Computed values

formula & symmetry & functional & result \\
\hline
LiFeP3O9 & No. 19 & r2SCAN+U & EFG tensor eigenvalue V_zz for Li 0.111 ×10²¹ V/m²; EFG asymmetry parameter η at the Li site 0.90; Li NQCC (absolute value) 0.107 MHz; max. NQR freq. (Li) 0.060 MHz; EFG tensor eigenvalue V_zz for Fe 18.0 ×10²¹ V/m²; EFG asymmetry parameter η at the Fe site 0.06 \\
KNa2InF6 & No. 146 & r2SCAN meta-GGA & EFG tensor eigenvalue V_zz for K 1.62 ×10²¹ V/m²; EFG asymmetry parameter η at the K site 0.00; K NQCC (absolute value) 2.36 MHz; max. NQR freq. (K) 1.18 MHz; EFG tensor eigenvalue V_zz for In 0.49 ×10²¹ V/m²; EFG asymmetry parameter η at the In site 0.00 \\
NiCuZnAl & No. 99 & r2SCAN meta-GGA & EFG tensor eigenvalue V_zz for Al 0.21 ×10²¹ V/m²; EFG asymmetry parameter η at the Al site 0.00; Al NQCC (absolute value) 0.760 MHz; max. NQR freq. (Al) 0.228 MHz \\
Sc2Ir3Si5 & No. 72 & r2SCAN meta-GGA & EFG tensor eigenvalue V_zz for Sc 2.41 ×10²¹ V/m²; EFG asymmetry parameter η at the Sc site 0.63; Sc NQCC (absolute value) 12.8 MHz; max. NQR freq. (Sc) 2.63 MHz \\
AcCuSbH & No. 156 & r2SCAN meta-GGA & EFG tensor eigenvalue V_zz for Ac 9.24 ×10²¹ V/m²; EFG asymmetry parameter η at the Ac site 0.00; EFG tensor eigenvalue V_zz for Cu -1.95 ×10²¹ V/m²; EFG asymmetry parameter η at the Cu site 0.00; Cu NQCC (absolute value) 10.4 MHz; max. NQR freq. (Cu) 5.20 MHz \\
RhPdGa & No. 107 & r2SCAN meta-GGA & EFG tensor eigenvalue V_zz for Rh 0.47 ×10²¹ V/m²; EFG asymmetry parameter η at the Rh site 0.00; EFG tensor eigenvalue V_zz for Pd -0.86 ×10²¹ V/m²; EFG asymmetry parameter η at the Pd site 0.00; Pd NQCC (absolute value) 13.7 MHz; max. NQR freq. (Pd) 4.12 MHz \\
KTl2VS4 & No. 31 & r2SCAN+rVV10 & EFG tensor eigenvalue V_zz for K 0.87 ×10²¹ V/m²; EFG asymmetry parameter η at the K site 0.77; K NQCC (absolute value) 1.27 MHz; max. NQR freq. (K) 0.697 MHz; EFG tensor eigenvalue V_zz for Tl -15.6 ×10²¹ V/m²; EFG asymmetry parameter η at the Tl site 0.34 \\
CsRu(PO4)2 & P-3 & r2SCAN meta-GGA & EFG tensor eigenvalue V_zz for Cs 6.21 ×10²¹ V/m²; EFG asymmetry parameter η at the Cs site 0.02; Cs NQCC (absolute value) 0.515 MHz; max. NQR freq. (Cs) 0.110 MHz; EFG tensor eigenvalue V_zz for Ru -1.21 ×10²¹ V/m²; EFG asymmetry parameter η at the Ru site 0.56 \\
K5TlBr6 & No. 12 & r2SCAN+rVV10 & EFG tensor eigenvalue V_zz for Tl 0.106 ×10²¹ V/m²; EFG asymmetry parameter η at the Tl site 0.47 \\
MgPd4Ag4 & No. 139 & r2SCAN meta-GGA & EFG tensor eigenvalue V_zz for Mg 0.68 ×10²¹ V/m²; EFG asymmetry parameter η at the Mg site 0.00; Mg NQCC (absolute value) 3.29 MHz; max. NQR freq. (Mg) 0.987 MHz; EFG tensor eigenvalue V_zz for Pd 3.00 ×10²¹ V/m²; EFG asymmetry parameter η at the Pd site 0.33 \\
Li2Ti2Ni2GaAl & P-4m2 & r2SCAN meta-GGA & EFG tensor eigenvalue V_zz for Li -0.011 ×10²¹ V/m²; EFG asymmetry parameter η at the Li site 0.84; Li NQCC (absolute value) 0.011 MHz; max. NQR freq. (Li) 0.006 MHz; EFG tensor eigenvalue V_zz for Ni 0.46 ×10²¹ V/m²; EFG asymmetry parameter η at the Ni site 0.94 \\
TiNbMo6 & No. 38 & r2SCAN meta-GGA & EFG tensor eigenvalue V_zz for Ti -0.51 ×10²¹ V/m²; EFG asymmetry parameter η at the Ti site 0.38; Ti NQCC (absolute value) 3.02 MHz; max. NQR freq. (Ti) 0.638 MHz; EFG tensor eigenvalue V_zz for Nb -0.68 ×10²¹ V/m²; EFG asymmetry parameter η at the Nb site 0.38 \\